DFT results

ordered Sc0.125Al0.875N [Cm], Y replacing Al (Y_{Al}), ordered alloy, Wyckoff position 2a, coordinated by 4 N at an average distance of 1.91 Å
functional: HSE
remark: this charge state isn't settled
shortest Y–N separation, defect charge 0: 2.17 angstrom
Y dopant offset from the lattice site at q = 0: 0.06 angstrom